{"compound": "interstitial N at the asymmetric 52.2° grain boundary (3 -4 0)/(2 -11 10) (Σ75) in bcc Mo", "system": "site ranked 18 of 147 from the most stable by a learned potential, 0.67 solute atoms per nm²", "method": "GGA-PBEsol", "remark": "not checked against measurements", "segregation energy from its most stable site in bulk Mo (negative if bound) [eV]": -1.49}